Calculated properties

Within r2SCAN meta-GGA, the Mg<sub>3</sub>Rh<sub>4</sub>Sb (11-20) surface (R-3m) (outermost layer Mg<sub>3</sub>Rh<sub>4</sub>Sb, subsurface Mg<sub>3</sub>Rh<sub>4</sub>Sb) is found to have a half the trace of the surface stress tensor (tensile positive) of 1.8 N/m. Within HSE06 on a learned potential's paths, Zn diffusing interstitially in Ba<sub>2</sub>ZnUO<sub>6</sub> (Fm-3m) (ion charge: 2, path: the easiest) is found to have a migration energy barrier of 0.44 eV.